Simulation summary

- wurtzite zinc oxide, Au-on-Zn substitution, charge +2, spin 1/2, about Cs symmetry, nucleus: Zn with 4 O at 1.93 to 2.05 Å, 2.03 Å from the atom with the most spin: r2SCAN on HSE06 geometries quadrupole coupling eQVzz/h of ⁶⁷Zn 25.2 MHz, net spin on the atom (in its Voronoi cell) 0.000 electrons